Formula & Space group & Case & Functional & Remark & Result \\
\hline
Cr$_{3}$Ga & Pm-3n, cubic & - & DFT-PBEsol & - & bulk modulus 240 GPa \\
Sr2ZrReO6 & I4/m & - & DFT-r2SCAN & - & volume 13 Å³ per atom \\
cubic Rb$_{2}$Te & - & (331)-oriented surface & r²SCAN+rVV10 & - & surface energy 0.2 J/m² \\
Mg3Ga2O6 & Pmma & no spin & DFT-r2SCAN & - & density 4.71 g/cm³; cohesive energy 5.10 eV/atom \\
Mn$_{3}$C & Pnma, orthorhombic & - & DFT-r2SCAN & the magnetic order is undecided & net magnetic moment 0.7 μB per atom \\
CaCu$_{3}$O$_{4}$ & P4/mmm, tetragonal & - & r²SCAN+U & - & density 5.08 g/cm³ \\
BaPbSn & Pnma, orthorhombic & - & r²SCAN+rVV10 & - & formation energy -0.6 eV per atom \\
Co$_{3}$Ge & Immm, orthorhombic & - & DFT-r2SCAN & - & density 9.01 g/cm³; energy above competing phases 80 meV/atom; cohesive energy 4.49 eV/atom; states at Fermi level 0.76 per eV per atom \\
ordered Hf$_{0.5}$Zr$_{1.5}$WRe$_{3}$ & Cm, monoclinic & - & DFT-r2SCAN & - & bulk modulus 258 GPa \\
Ac$_{6}$OsO$_{12}$ & R-3, rhombohedral & - & DFT-HSE06 & - & calculated least direct gap 1.54 eV \\
Hf$_{2}$CuSi$_{3}$ & P-4m2, tetragonal & - & DFT-r2SCAN & - & density 9.11 g/cm³; energy above competing phases 213 meV/atom; cohesive energy 5.50 eV/atom; states at Fermi level 0.57 per eV per atom \\
YCoO3 & Cc & - & DFT-r2SCAN & - & volume 12 Å³ per atom \\